First-principles data

crystal & space group & case & functional & DOS within ~0.2 eV of E$_F$ [states/eV per atom] \\
\hline
titanium iridium germanide (Ti$_2$IrGe$_2$) & #128 & (100) surface plane, 9.6 Å slab & HSE06 & 0.315 \\